monoclinic Au5Sb (space group C2/m, No. 12); r2SCAN meta-GGA; reflectivity at 450 nm 61 %; reflectivity at 550 nm 68 %; reflectivity at 633 nm 69 %; reflectivity at 650 nm 69 %
tetragonal Pd2Zn5 (space group P4/mbm, No. 127); r2SCAN meta-GGA; product of resistivity and electron mean free path along the least favourable axis 13.8 ×10⁻¹⁶ Ω m²
Hg3HfSe2Cl6 (space group P21/c); r²SCAN+rVV10; hole DOS mass mdh 3.9 m_e; hole effective density of states (Nv) at 300 K 1.9e+20 cm⁻³; energy separation ΔE to the next valence band 0.00 eV
orthorhombic Li4TiF7 (space group Imm2, No. 44); r²SCAN+U; shortest Li–F bond length 1.79 Å; shortest Ti–F bond length 1.99 Å
orthorhombic Ca3Pt3Cu (space group Cmcm, No. 63); r2SCAN meta-GGA; calculated bandgap energy 0.0 eV
orthorhombic Rh2In3 (space group Immm, No. 71); r2SCAN meta-GGA; mean Bader charge on rhodium atoms -0.81 e; mean Bader charge on indium atoms 0.54 e
hexagonal GdUH2I4 (space group P-6m2, No. 187); r²SCAN+rVV10 shifted to the HSE06 gap; calculated optical absorption onset relative to Eg 0.33 eV; direct absorption edge (α = 10 μm⁻¹) 2.12 eV; direct optical absorption coefficient α at λ = 589 nm 8.7 per μm; maximum theoretical PV efficiency for a 0.5-micrometer-thick absorber (direct absorption only) 20.7 %
trigonal CoRhIr (space group P3m1, No. 156); r2SCAN meta-GGA; interband part of Im ε(ω) at a photon energy of 0.5 eV 193; interband part of Im ε(ω) at a photon energy of 0.75 eV 121; interband part of Im ε(ω) at a photon energy of 1 eV 81; interband part of Im ε(ω) at a photon energy of 1.25 eV 67; interband part of Im ε(ω) at a photon energy of 1.5 eV 45; interband part of Im ε(ω) at a photon energy of 2 eV 26
rhombohedral Na3Cr3NbS8 (space group R-3m, No. 166); r2SCAN meta-GGA; magnetization M 0.5 μB per atom
trigonal SrCaAg2Zn2 (space group P-3m1, No. 164); r2SCAN meta-GGA; reflectivity at 450 nm 74 %; reflectivity at 550 nm 68 %; reflectivity at 633 nm 67 %; reflectivity at 650 nm 68 %
triclinic MoOSeCl7 (space group P-1, No. 2); HSE06 hybrid DFT; calculated smallest direct band-gap energy Eg,dir 2.75 eV
triclinic AgPdCl2F4 (space group P-1, No. 2); r2SCAN meta-GGA; elastic stiffness C11 49.7 GPa; elastic stiffness C12 20.2 GPa; elastic stiffness C13 30.0 GPa; elastic stiffness C22 62.1 GPa; elastic stiffness C23 43.7 GPa; elastic stiffness C33 64.3 GPa